Computed values

Formula & Space group & System & Functional & Density of states within about 0.4 eV of the Fermi level [states/eV per atom] \\
\hline
NbO & Pm-3m & - & r2SCAN & 0.356 \\
PTi & P6_3/mmc & - & PBE & 0.402 \\
AgCu3 & P4/mmm & ε_biaxial = -2%, strain plane (001) & PBEsol+D3(BJ) & 0.286 \\
AgAl6 & C2/m & neutral Al on the Ag site, supercell size: 28 atoms & AM05 & 0.358 \\